Ba2AgAs (Fm-3m, #225) / r2SCAN+rVV10 / vibrational free energy (50 K): 12 meV/atom / vibrational free energy (100 K): 2 meV/atom / vibrational free energy (200 K): -33 meV/atom / vibrational free energy (298 K): -81 meV/atom / vibrational free energy (600 K): -272 meV/atom / vibrational free energy (1000 K): -586 meV/atom
Fe4Al3Si (P4/mmm, #123) / r²SCAN / vibrational free energy (50 K): 50 meV/atom / vibrational free energy (100 K): 49 meV/atom / vibrational free energy (200 K): 39 meV/atom / vibrational free energy (298 K): 21 meV/atom / vibrational free energy (600 K): -75 meV/atom / vibrational free energy (1000 K): -261 meV/atom